Calculated properties

hydroxylated monoclinic HfO2(-111) slab carrying 2.3 terminal OH groups, 2.3 bridging OH groups and 2.3 H2O molecules per square nanometer of surface, C atom (in C4H13N2Si; bonded to 3 H and N; one of 4 alike) of the adsorbed product of the step O-H* + SiH(NMe2)3 → O-SiH(NMe2)2* + HNMe2, adsorbed at a surface density of 0.76 × 10¹⁴ per cm²
functional: HSE06 ΔSCF on r2SCAN+rVV10 geometries
remark: not checked against measurements; the product may have lower forms
C 1s CLS (ref.: C bonded to 3 H and N in SiH(NMe2)3 gas): -0.82 eV

uncovered (111) face of aluminum, C atom (in C5H7O2; bonded to O and 2 C; one of 2 alike) of the adsorbed product of the step Cu(acac)2 → Cu(acac)* + acac*, adsorbed at a surface density of 0.91 × 10¹⁴ per cm²
functional: r2SCAN ΔSCF on r2SCAN+rVV10 geometries
remark: not checked against measurements; the product may have lower forms
C 1s BE shift from C with 4 bonded H neighbors in CH4 vapor (WF of the adsorbate-free surface added): -1.03 eV
initial-state C 1s binding energy shift (vs. C bound to 4 H in gaseous CH4, work function of the adsorbate-free surface added): 4.15 eV
final-state (FS) term of the C 1s CLS (ref. C bound to 4 H in CH4 gas, adsorbate-free surface WF added): -5.18 eV

clean (0001) surface of β-Si3N4, C atom (bonded to 3 H and C; one of 9 alike) of intact adsorbed Ta(NtBu)(NEt2)3, adsorbed at a surface density of 0.67 × 10¹⁴ per cm²
functional: PBEsol ΔSCF on r2SCAN+rVV10 geometries
remark: not checked against measurements; the surface is metastable, as it has a lower form
core-level C 1s binding-energy shift (relative to C bonded to 3 H and C in gaseous Ta(NtBu)(NEt2)3, a mean over 9 such atoms): 0.68 eV

clean silicon (111) surface with its 2×2 adatom–rest-atom reconstruction, C atom (in C5H7O2; bonded to H and 2 C) of reacted acetylacetone (enol) (split into C5H7O2 (on Si) and H (on Si)), adsorbed at a surface density of 0.65 × 10¹⁴ per cm²
functional: PBEsol ΔSCF on r2SCAN+rVV10 geometries
remark: not checked against measurements; the real surface's full reconstruction is left out; other products may be lower; less sure, as electrons probably drifted into a level that the hole pulls down
BE(C 1s) − BE(C 1s of C bonded to H and 2 C in Hacac gas): -0.59 eV

OH-terminated α-cristobalite SiO2(101) bearing 4.9 single Si–OH groups per square nanometer, C atom (in C10H25HfN2O; bonded to 3 H and N; C-N 1.45 Å) of the adsorbed product of the step O-Hf(NEtMe)3* + tBuOH → O-Hf(NEtMe)2(OtBu)* + HNEtMe (earlier: Hf(NEtMe)4 binds at O-H and loses NEtMe as HNEtMe), adsorbed at a surface density of 0.61 × 10¹⁴ per cm²
functional: PBEsol ΔSCF on r2SCAN+rVV10 geometries
remark: not checked against measurements; the product may have lower forms
core-level shift of C 1s, referenced to C bonded to 3 H and N in isolated Hf(NEtMe)4, mean of 4 such atoms: 0.13 eV

clean InP(110) slab, C atom (in C2H6N; bonded to 3 H and N; one of 2 alike) of reacted Sn(NMe2)4 (split into C6H18N3Sn (on In) and C2H6N (on P)), adsorbed at a surface density of 0.68 × 10¹⁴ per cm²
functional: r2SCAN ΔSCF on r2SCAN+rVV10 geometries
remark: not checked against measurements; other products may be lower
C 1s core-level shift (CLS) referenced to C with 3 H and one N as bonded neighbors in the isolated Sn(NMe2)4 molecule: -0.49 eV
initial-state component of the C 1s chemical shift with respect to C with one N and 3 H neighbours in tetrakis(dimethylamido)tin(IV) vapour: 1.25 eV
relaxation contribution to the C 1s BE shift relative to C bonded to 3 H and N in the free Sn(NMe2)4 molecule: -1.74 eV

fluorinated bixbyite In2O3(111), with 3.4 bridging F per nm², C atom (in C5H7O2; bonded to 3 H and C; one of 2 alike) of reacted acetylacetone (enol) (split into C5H7O2 (on In) and H (on O)), coverage 0.56 per nm²
functional: HSE06 ΔSCF on r2SCAN+rVV10 geometries
remark: not checked against measurements; other products may be lower
C 1s BE shift relative to the free Hacac molecule (C bonded to 3 H and C), 2-atom average: -0.82 eV

4H-SiC [P63mc], silicon on the carbon site next to interstitial fluorine, 4H polytype, charge +1, on the C site with 4 Si at 1.89 Å, atom: C with 5 Si at 1.92 to 2.38 Å, 4.0 Å from the defect
functional: PBEsol ΔSCF on r2SCAN geometries
remark: such values missed their lab check
C 1s binding energy shift with respect to the corresponding site in the pristine bulk: 0.73 eV
C 1s core-level binding energy shift relative to the average over C sites in the perfect crystal: 0.76 eV

bare Mo(110), C atom (bonded to 3 H and N; one of 4 alike) of intact adsorbed SiH2(NMe2)2, coverage 0.89 per nm²
functional: RPBE ΔSCF on r2SCAN+rVV10 geometries
remark: not checked against measurements
core-level C 1s binding-energy shift (relative to C bonded to 3 H and N in gaseous SiH2(NMe2)2, after adding the adsorbate-free surface's work function): -0.92 eV

Ge(100)-(2×1), with one H on each dimer atom, C atom (in C5H5Mg; bonded to H, 2 C and Mg; one of 5 alike) of the adsorbed product of the step Ge-H* + MgCp2 → Ge-Mg(C5H5)* + CpH, coverage 0.78 per nm²
functional: r2SCAN ΔSCF on r2SCAN+rVV10 geometries
remark: not checked against measurements; the product may have lower forms
ΔBE(C 1s) vs. C bonded to H, 2 C and Mg in MgCp2(g): -0.46 eV
initial-state C 1s CLS vs. C bonded to H, 2 C and Mg in gas-phase MgCp2: 0.73 eV
CLS_FS of C 1s with respect to C bonded to H, 2 C and Mg in gaseous MgCp2: -1.19 eV

clean AlN(10-10) slab, C atom (bonded to 3 C) of adsorbed Pt(MeCp)Me3 (with a ligand detached from its metal), adsorbed at a surface density of 1.08 × 10¹⁴ per cm²
functional: PBEsol ΔSCF on r2SCAN+rVV10 geometries
remark: not checked against measurements; partly dissociated, with a bond stretched by over 18%
core-level C 1s binding-energy shift (relative to C bonded to 3 C and Pt in gaseous Pt(MeCp)Me3): -1.10 eV

uncovered (0001) face of cobalt, C atom (bonded to 2 H and 2 C; one of 2 alike) of intact adsorbed BuNH2, adsorbed at a surface density of 1.19 × 10¹⁴ per cm²
functional: RPBE ΔSCF on r2SCAN+rVV10 geometries
remark: not checked against measurements; the hole is probably overscreened in this small cell
core-level C 1s binding-energy shift (relative to C bonded to 2 H and 2 C in gaseous BuNH2, a mean over 2 such atoms, after adding the adsorbate-free surface's work function): -0.62 eV

clean MgO(100) slab, C atom (bonded to 3 H and C; one of 4 alike) of intact adsorbed SiH2(NEt2)2, adsorbed at a surface density of 0.57 × 10¹⁴ per cm²
functional: r2SCAN ΔSCF on r2SCAN+rVV10 geometries
remark: not checked against measurements
C 1s binding energy shift vs. C bonded to 3 H and C in gas-phase BDEAS: -0.72 eV
initial-state part of the C 1s shift (relative to C bonded to 3 H and C in gaseous SiH2(NEt2)2): -0.02 eV
final-state (screening) part of the C 1s shift (relative to C bonded to 3 H and C in gaseous SiH2(NEt2)2): -0.70 eV

hydroxylated alpha-phase Al2O3 (0001) with 15.3 × 10¹⁴ bridging OH groups per cm², C atom (in C9H24HfN3; bonded to 3 H and N; one of 3 alike) of the adsorbed product of the step O-H* + Hf(NEtMe)4 → O-Hf(NEtMe)3* + HNEtMe, adsorbed at a surface density of 0.73 × 10¹⁴ per cm²
functional: HSE06 ΔSCF on r2SCAN+rVV10 geometries
remark: not checked against measurements; the product may have lower forms
core-level shift of C 1s, referenced to C bonded to 3 H and N in isolated Hf(NEtMe)4, mean of 4 such atoms: -1.51 eV

SiO2 on the polar planes of SiC (4H polytype, model 4), C atom (bonded to 1 C at 1.64 Å and 3 Si at 1.90 to 1.94 Å; 1.7 Å from the defect's centre; 1.3 Å into the 4H-SiC from the interface at the Si face (0001) of 4H-SiC) at a regular C-C bond with added F (charge -1; 0.2 Å into the 4H-SiC from the interface at the Si face (0001) of 4H-SiC) in a stack
functional: HSE06 ΔSCF
remark: atoms' shifts narrowly missed their lab check; one small model of the interface; the passivant doesn't stay bonded at the defect
C 1s binding energy shift with respect to the average in the interior of defect-free 4H-SiC: 0.30 eV

hydroxylated (-111) surface of monoclinic ZrO2 with 4.5 bridging OH groups per nm², C atom (in C4H12HfN2; bonded to 3 H and N; one of 4 alike) of the adsorbed product of the step O-H* + O-Hf(NMe2)3* → (O)2Hf(NMe2)2* + HNMe2 (earlier: Hf(NMe2)4 binds at O-H and loses NMe2 as HNMe2), adsorbed at a surface density of 0.75 × 10¹⁴ per cm²
functional: PBEsol ΔSCF on r2SCAN+rVV10 geometries
remark: not checked against measurements; the product may have lower forms
C 1s CLS referenced to C bonded to 3 H and N in free Hf(NMe2)4, average of 8 like atoms: -0.83 eV

bare w-ZnO(10-10), C atom (in CH3; bonded to 3 H, and to Zn of the surface) of the adsorbed product of the step GaMe3 → GaMe2* + Me*, adsorbed at a surface density of 0.75 × 10¹⁴ per cm²
functional: HSE06 ΔSCF on r2SCAN+rVV10 geometries
remark: not checked against measurements; the product may have lower forms
C 1s core-level shift (CLS) referenced to C with 3 H and one Ga as bonded neighbors in the free TMGa molecule: -1.93 eV

clean GaAs(110) slab, C atom (bonded to 2 F and C, and to Ga of the surface) of intact adsorbed hexafluorobutadiene, adsorbed at a surface density of 0.74 × 10¹⁴ per cm²
functional: r2SCAN ΔSCF on r2SCAN+rVV10 geometries
remark: not checked against measurements
ΔEB(C 1s) relative to C coordinated by 2 F and one C in C4F6 gas: -3.03 eV
C 1s chemical shift in the initial-state approximation, referenced to carbon bonded to 2 F and one C in the free C4F6 molecule: -1.05 eV
ΔBE_final-state(C 1s) vs. C bonded to 2 F and C in C4F6(g): -1.98 eV

zinc-blende ZnS(110) with one H2S per top-layer Zn, one third dissociated to SH + H, C atom (in C2H6Al; bonded to 3 H and Al; one of 2 alike) of the adsorbed product of the step S-H* + AlMe3 → S-AlMe2* + CH4, adsorbed at a surface density of 0.82 × 10¹⁴ per cm²
functional: r2SCAN ΔSCF on r2SCAN+rVV10 geometries
remark: not checked against measurements; the surface is metastable, as it has a lower form; the product may have lower forms
C 1s XPS chemical shift vs. gas-phase Al(CH3)3 (its C bonded to 3 H and Al): -1.38 eV
initial-state C 1s CLS (ref.: C bonded to 3 H and Al in gas-phase TMA, AlMe3): -0.17 eV
ΔEFS for C 1s relative to C bonded to 3 H and Al in gaseous AlMe3: -1.21 eV

uncovered (111) face of iridium, C atom (in C2H5N; bonded to 2 H and N, and to Ir of the surface) of the adsorbed product of the step NMe2* → MeN=CH2* + H* (earlier: NMe2 is adsorbed alone), adsorbed at a surface density of 0.98 × 10¹⁴ per cm²
functional: PBEsol ΔSCF on r2SCAN+rVV10 geometries
remark: not checked against measurements; the product may have lower forms
core-level C 1s binding-energy shift (relative to C bonded to 3 H and N in gaseous HNMe2, after adding the adsorbate-free surface's work function): -1.61 eV

clean cubic TaN(100) in a distorted geometry, C atom (in CH3O; bonded to 3 H and O) of reacted SiMe3(OMe) (split into C3H9Si (on N) and CH3O (on Ta)), adsorbed at a surface density of 0.65 × 10¹⁴ per cm²
functional: r2SCAN ΔSCF on r2SCAN+rVV10 geometries
remark: not checked against measurements; the thin slab distorts; the surface is metastable, as it has a lower form; the slab is probably too thin, so it may be 0.4 eV off; other products may be lower
core-level C 1s binding-energy shift (relative to C bonded to 3 H and O in gaseous SiMe3(OMe), after adding the adsorbate-free surface's work function): -2.07 eV
initial-state part of the C 1s shift (relative to C bonded to 3 H and O in gaseous SiMe3(OMe), after adding the adsorbate-free surface's work function): 0.26 eV
final-state (screening) part of the C 1s shift (relative to C bonded to 3 H and O in gaseous SiMe3(OMe), after adding the adsorbate-free surface's work function): -2.33 eV

bare hexagonal La2O3(0001), C atom (bonded to H, O and 2 C) of intact adsorbed iPrOH, coverage 0.83 per nm²
functional: PBEsol ΔSCF on r2SCAN+rVV10 geometries
remark: not checked against measurements; a little less sure, as it converged slowly
C 1s core-level shift (CLS) vs. C bonded to H, O and 2 C in gas-phase iPrOH: -1.22 eV

uncovered (111) face of platinum, C atom (in C2H5Ga; bonded to 3 H and C) of reacted GaEt3 (split into C2H5Ga (on Pt) and 2 × C2H5 (on Pt)), adsorbed at a surface density of 0.94 × 10¹⁴ per cm²
functional: RPBE ΔSCF on r2SCAN+rVV10 geometries
remark: not checked against measurements; other products may be lower; a charge-transfer final state, so the main line may lie higher
ΔBE (C 1s, adsorbate-free surface WF added) vs. C bonded to 3 H and C in TEGa gas: -0.17 eV

uncovered (110) face of tungsten, C atom (in C8H21N2Si; bonded to 3 H and C, and to W of the surface) of reacted SiH2(NEt2)2 (split into C8H21N2Si (on W) and H (on W)), adsorbed at a surface density of 0.67 × 10¹⁴ per cm²
functional: r2SCAN ΔSCF on r2SCAN+rVV10 geometries
remark: not checked against measurements; other products may be lower
core-level C 1s binding-energy shift (relative to C bonded to 3 H and C in gaseous SiH2(NEt2)2, after adding the adsorbate-free surface's work function): -0.16 eV
initial-state part of the C 1s shift (relative to C bonded to 3 H and C in gaseous SiH2(NEt2)2, after adding the adsorbate-free surface's work function): 2.62 eV
final-state (screening) part of the C 1s shift (relative to C bonded to 3 H and C in gaseous SiH2(NEt2)2, after adding the adsorbate-free surface's work function): -2.78 eV

uncovered (0001) face of ruthenium, C atom (bonded to 3 H and O; one of 3 alike) of intact adsorbed Si(nPr)(OMe)3, adsorbed at a surface density of 0.63 × 10¹⁴ per cm²
functional: RPBE ΔSCF on r2SCAN+rVV10 geometries
remark: not checked against measurements
core-level C 1s binding-energy shift (relative to C bonded to 3 H and O in gaseous Si(nPr)(OMe)3, a mean over 3 such atoms, after adding the adsorbate-free surface's work function): -0.84 eV

clean (010) surface of β-Ga2O3, C atom (bonded to O and 2 C) of intact adsorbed acetylacetone (enol), adsorbed at a surface density of 0.73 × 10¹⁴ per cm²
functional: HSE06 ΔSCF on r2SCAN+rVV10 geometries
remark: not checked against measurements; the surface is metastable, as it has a lower form; at best metastable, as a reacted form is lower; a bond of the surface opens; less sure, as electrons probably drifted into a level that the hole pulls down
C 1s core-level shift relative to C bonded to O and 2 C in gas-phase Hacac (heavy-atom neighbors at 1.25, 1.43 and 1.50 Å): 0.12 eV